Computed values

Q: What does r2SCAN give for Cd3Ir/a-Al2O3 (remark: a learned potential made the glass)?
A: The vacuum work function of the separated metal slab is 3.838 eV and the unrelaxed work of adhesion is 0.678 J/m².

Q: What does r2SCAN give for crystalline Nb3MoN4/a-HfO2, with 7 interfacial O atoms per nm² (remark: a learned potential made the glass)?
A: The vacuum work function of the separated metal slab is 6.248 eV.

Q: What does r2SCAN give for crystalline Zr3HfC4 on amorphous HfO2 with 4.5 O/nm² between them (remark: a learned potential made the glass)?
A: The vacuum work function of the separated metal slab is 4.588 eV.

Q: What does r2SCAN give for crystalline MoTiC2/a-HfSiO4 (remark: a learned potential made the glass)?
A: The vacuum work function of the separated metal slab is 3.931 eV and the unrelaxed work of adhesion is 0.872 J/m².

Task: estimate the r2SCAN result for largely disordered Ti3Pt on amorphous HfO2 with 4.5 O/nm² between them (remark: a learned potential made the glass).
Answer: vacuum work function of the separated metal slab 3.797 eV

Q: What does r2SCAN give for NiTi/a-HfO2 (remark: a learned potential made the glass)?
A: The vacuum work function of the separated metal slab is 3.591 eV and the unrelaxed work of adhesion is 3.144 J/m².

Task: estimate the r2SCAN result for Ta3Ti on amorphous ZrO2 (remark: a learned potential made the glass).
Answer: vacuum work function of the separated metal slab 3.746 eV and unrelaxed work of adhesion 4.036 J/m²

Task: estimate the r2SCAN result for IrTi/a-HfO2 (remark: a learned potential made the glass).
Answer: vacuum work function of the separated metal slab 3.573 eV and unrelaxed work of adhesion 3.340 J/m²

Q: What does r2SCAN give for crystalline Hf3AlC4/a-HfO2, with 7 interfacial O atoms per nm² (remark: a learned potential made the glass)?
A: The vacuum work function of the separated metal slab is 5.384 eV.

Q: What does r2SCAN give for Ru3Si/a-ZrO2 (remark: a learned potential made the glass)?
A: The vacuum work function of the separated metal slab is 4.471 eV and the unrelaxed work of adhesion is 1.990 J/m².

Q: What does r2SCAN give for largely disordered Hf3Os/a-Al2O3, with 2 interfacial O atoms per nm² (remark: a learned potential made the glass)?
A: The vacuum work function of the separated metal slab is 3.674 eV and the unrelaxed work of adhesion is 3.932 J/m².

Q: What does r2SCAN give for crystalline Hf3MoN4/a-HfO2 (remark: a learned potential made the glass)?
A: The vacuum work function of the separated metal slab is 2.798 eV and the unrelaxed work of adhesion is 2.750 J/m².

Q: What does r2SCAN give for Hf3V/a-ZrO2 (remark: a learned potential made the glass)?
A: The vacuum work function of the separated metal slab is 3.591 eV and the unrelaxed work of adhesion is 4.675 J/m².

Task: estimate the r2SCAN result for crystalline Zr3ScN4/a-ZrO2, with 4.5 interfacial O atoms per nm² (remark: a learned potential made the glass).
Answer: vacuum work function of the separated metal slab 5.345 eV

Task: estimate the r2SCAN result for AuZn on amorphous ZrO2 (remark: a learned potential made the glass).
Answer: vacuum work function of the separated metal slab 4.289 eV and unrelaxed work of adhesion 1.070 J/m²

Q: What does r2SCAN give for crystalline NbW/a-Al2O3 (remark: a learned potential made the glass)?
A: The vacuum work function of the separated metal slab is 4.607 eV and the unrelaxed work of adhesion is 2.753 J/m².

Q: What does r2SCAN give for crystalline HfWN2/a-HfO2, with 2 interfacial O atoms per nm² (remark: a learned potential made the glass)?
A: The vacuum work function of the separated metal slab is 5.088 eV and the unrelaxed work of adhesion is 4.784 J/m².

Q: What does r2SCAN give for largely disordered NbPt/a-ZrO2, with 4.5 interfacial O atoms per nm² (remark: a learned potential made the glass)?
A: The vacuum work function of the separated metal slab is 4.955 eV.

Task: estimate the r2SCAN result for crystalline Y/a-HfO2, with 7 interfacial O atoms per nm² (remark: a learned potential made the glass).
Answer: vacuum work function of the separated metal slab 3.247 eV and unrelaxed work of adhesion 3.955 J/m²

Task: estimate the r2SCAN result for crystalline MoAlN2 on amorphous ZrO2 with 2 O/nm² between them (remark: a learned potential made the glass).
Answer: vacuum work function of the separated metal slab 4.650 eV and unrelaxed work of adhesion 4.068 J/m²

Q: What does r2SCAN give for largely disordered Ca on amorphous ZrO2 with 7 O/nm² between them (remark: a learned potential made the glass)?
A: The vacuum work function of the separated metal slab is 3.109 eV.

Task: estimate the r2SCAN result for Ir3Sn/a-ZrO2 (remark: a learned potential made the glass).
Answer: vacuum work function of the separated metal slab 4.560 eV and unrelaxed work of adhesion 0.774 J/m²

Task: estimate the r2SCAN result for largely disordered SrTi/a-Al2O3, with 7 interfacial O atoms per nm² (remark: a learned potential made the glass).
Answer: vacuum work function of the separated metal slab 2.880 eV

Q: What does r2SCAN give for crystalline Os/a-Al2O3 (remark: a learned potential made the glass)?
A: The vacuum work function of the separated metal slab is 5.287 eV and the unrelaxed work of adhesion is 1.378 J/m².

Task: estimate the r2SCAN result for crystalline Hf3AlN4/a-Al2O3, with 2 interfacial O atoms per nm² (remark: a learned potential made the glass).
Answer: vacuum work function of the separated metal slab 4.564 eV and unrelaxed work of adhesion 4.028 J/m²

Task: estimate the r2SCAN result for HfLu/a-Al2O3 (remark: a learned potential made the glass).
Answer: vacuum work function of the separated metal slab 3.082 eV and unrelaxed work of adhesion 4.122 J/m²

Task: estimate the r2SCAN result for largely disordered PdY/a-HfSiO4, with 7 interfacial O atoms per nm² (remark: a learned potential made the glass).
Answer: vacuum work function of the separated metal slab 2.947 eV

Task: estimate the r2SCAN result for crystalline TaWN2/a-HfO2, with 7 interfacial O atoms per nm² (remark: a learned potential made the glass).
Answer: vacuum work function of the separated metal slab 6.398 eV

Task: estimate the r2SCAN result for crystalline Ta3MoC4/a-Al2O3, with 7 interfacial O atoms per nm² (remark: a learned potential made the glass).
Answer: vacuum work function of the separated metal slab 5.279 eV

Task: estimate the r2SCAN result for largely disordered Zr3Pt/a-ZrO2, with 2 interfacial O atoms per nm² (remark: a learned potential made the glass).
Answer: vacuum work function of the separated metal slab 3.597 eV and unrelaxed work of adhesion 4.181 J/m²

Task: estimate the r2SCAN result for Co3Ni/a-HfSiO4 (remark: a learned potential made the glass).
Answer: vacuum work function of the separated metal slab 4.364 eV and unrelaxed work of adhesion 1.234 J/m²

Task: estimate the r2SCAN result for crystalline Ni3Rh on amorphous HfO2 with 7 O/nm² between them (remark: a learned potential made the glass).
Answer: vacuum work function of the separated metal slab 5.703 eV and unrelaxed work of adhesion 2.273 J/m²